Computed values

Within r2SCAN, Al2CuLi3O4F2 in R-3m is found to have a net magnetic moment μ of 0.00 Bohr magnetons per atom. Within r²SCAN+rVV10, CuHf2Ge3Te in P4/nmm is found to have a B0 of 65 GPa. Within r²SCAN+rVV10, w-BN is found to have an electron effective mass in the lightest direction of 0.30 m_0, a heaviest principal electron mass of 0.50 m_0, an energy separation between the CBM and the opposite-spin conduction band edge of 0.00 eV, a minimum energy spacing between the highest and second-highest valence bands near the band edge of 0.00 eV, a lowest hole effective mass in any crystal direction of 0.81 m_0 and a hole effective mass in the heaviest direction of 1.25 m_0. Within rev-vdW-DF2, 2H-VSe2 is found to have a D_calc of 5.76 g/cm³, an energy relative to the most stable decomposition products of -51 meV per atom and a total DOS at the Fermi energy of 0.34 per eV per atom. Within r2SCAN, YPaO4 in R-3m is found to have a calculated band-gap energy of 3.63 eV. V3Te2 in I4/mmm was studied in r²SCAN+rVV10 (on a learned potential's structures, which DFT didn't relax again where its forces were small, with any size correction from that potential's own relaxations), where its interstitial H migration barrier along the lowest-energy path equals 0.27 eV. V2AlO4 in P2/m was studied in r2SCAN, where its D_calc equals 4.73 g/cm³, its energy relative to the most stable decomposition products equals 187 meV per atom, its cohesive energy (E_coh) equals 6.12 eV atom⁻¹ and its total DOS at the Fermi energy equals 0.16 per eV per atom. The (0 0 1) face of BiCu3Ni2 in P4/nmm (slab: large) was studied in the study of adsorption in BEEF-vdW (on RPBE's structures), where its BEEF-vdW ensemble uncertainty in the H adsorption energy equals 0.09 eV, its BEEF-vdW ensemble uncertainty in the S adsorption energy equals 0.19 eV and its BEEF-vdW ensemble standard deviation of E_ads(H) − E_ads(S) equals 0.24 eV. Re2Ta2AgO12 in C2 was studied in r2SCAN, where its D_calc equals 7.67 g/cm³, its cohesive energy (E_coh) equals 6.11 eV atom⁻¹ and its total DOS at the Fermi energy equals 0.164 per eV per atom. Within HSE06+D3, Si2H2S3 in Pnma is found to have a V/N of 18.4 Å3/atom. A neutral O vacancy in Li2FeAlO4 in Pc was studied in r²SCAN+U, where its vacancy-induced Δμ_tot equals 0.00 μB. Ga6Ag5O12 in P-3m1 was studied in r2SCAN, where its D_calc equals 6.76 g/cm³, its energy relative to the most stable decomposition products equals 52 meV per atom, its cohesive energy (E_coh) equals 4.26 eV atom⁻¹ and its total DOS at the Fermi energy equals 0.30 per eV per atom. Y3Sb5O12 in P4mm was studied in r2SCAN, where its elastic shear modulus equals 43 GPa and its Young's modulus equals 106 GPa. Sc2AgBa4O7Br2 in I4mm was studied in r²SCAN+rVV10, where its D_calc equals 5.75 g/cm³, its energy relative to the most stable decomposition products equals 18 meV per atom, its cohesive energy (E_coh) equals 5.60 eV atom⁻¹ and its total DOS at the Fermi energy equals 0.04 per eV per atom. The (1 1 2) face of NiHfGe in Pnma (spin-paired calculation) was studied in r2SCAN, where its γ_surf equals 2.04 J/m^2. The (0 0 1) face of Pd25Cu6TlS14 in Cm was studied in r2SCAN (remark: on the Pd side of (001), next to Cu and Pd), where its kinetic barrier to dissociative adsorption of H2 gas with the r2SCAN meta-GGA equals 0.37 eV, its energy of dissociatively adsorbed H2 with adjacent fragments, using the r²SCAN functional equals 0.30 eV and its ETS for H2 dissociation in r2SCAN equals 0.37 eV. InSi18As6 in P-31m was studied in r2SCAN, where its D_calc equals 3.10 g/cm³, its energy relative to the most stable decomposition products equals 78 meV per atom, its cohesive energy (E_coh) equals 4.15 eV atom⁻¹ and its total DOS at the Fermi energy equals 0.21 per eV per atom. The (112) surface of Na4CuSc2In3ZrS12 in C2/m was studied in r²SCAN+rVV10, where its γ_surf equals 0.54 J/m^2. Within r²SCAN+rVV10, Zr3Y6N8F2 in P-1 is found to have a formation energy from the elements of -2.19 eV atom⁻¹. The (0001) surface of Ti3Ga2N2 in R-3m was studied in r2SCAN, where its WF equals 4.28 eV. Within r²SCAN+D4, LiB26N26 in R-3 is found to have a formation energy from the elements of -1.34 eV atom⁻¹. LaTeI in Pnma was studied in r²SCAN+rVV10, where its B0 equals 42 GPa. Within r2SCAN, Rb4YSc3S8 in R-3m is found to have a formation energy from the elements of -2.03 eV atom⁻¹. K3SbO4 in P2/c was studied in HSE06, where its calculated minimum direct energy gap equals 3.85 eV.